Ti3MoN2 in Imm2, no. 44, (010)-oriented surface, 8.3 Å film
functional: r2SCAN meta-GGA
workfunction: 3.58 eV

NaZn2Ga2 in I4/mmm, no. 139, (100)-oriented surface, 4.0 Å film
functional: GGA-PBEsol
workfunction: 3.50 eV

Fe2Ni in P-3m1, (10-10) surface, 10.5 Å film
functional: GGA-PBEsol
workfunction: 4.30 eV

L12 AuCu3 in Pm-3m, no. 221, (111)-oriented surface, 6.4 Å film
functional: r2SCAN meta-GGA
workfunction: 4.98 eV

Sn4As3 in R-3m, no. 166, (10-11)-oriented surface, 10.6 Å film
functional: r2SCAN meta-GGA
workfunction: 4.56 eV

Nb2VSi6 in C222, no. 21, (001)-oriented surface, 19.5 Å film
functional: r2SCAN meta-GGA
workfunction: 3.84 eV

SnGe in P63/mmc, no. 194, (10-10)-oriented surface, 7.1 Å film
functional: GGA-PBE
workfunction: 4.30 eV

Te in Cmmm, no. 65, (100)-oriented surface, 4.5 Å film
functional: DFT-LDA
workfunction: 4.54 eV
experimental value: Te (P3121): work function = 4.8 eV (approximate value)

PtPdTe4 in P21/c, no. 14, (010)-oriented surface, 9.9 Å film
functional: GGA-PBEsol
workfunction: 4.56 eV

La, (10-10) slab, about 10 Å thick, with Li for the outermost La
functional: r²SCAN+rVV10
workfunction: 3.29 eV

half-Heusler ZrPdSn, (110)-oriented surface, 6.7 Å film
functional: vdW-DF-cx
workfunction: 4.26 eV

L12 Pt3Ni in Pm-3m, (111) surface, 6.7 Å film
functional: GGA-PBE
remark: not the ground state
workfunction: 5.53 eV